At the r2SCAN level, an O atom (bonded to 2 In and 2 Zn; 3.94 Å from the defect) at an O vacancy (charge +2; the missing O was bonded to 1 In, 1 Ga and 1 Zn; nearest metals Ga at 2.1 Å, In at 2.4 Å, Zn at 2.4 Å, Zn at 2.8 Å and In at 3.2 Å) in reduced-density amorphous InGaZnO4 (ρ = 5.24 g cm⁻³) (remark: not checked against measurements; a learned potential made the glass; without the cell's charged background, about 0.2 eV higher per unit of positive charge; with the core hole its sign may differ) shows an O 1s BE shift (initial state only) vs. mean O BE of the defect-free film of 0.32 eV and a change in the atom's initial-state O 1s binding energy on introducing the defect of -0.02 eV.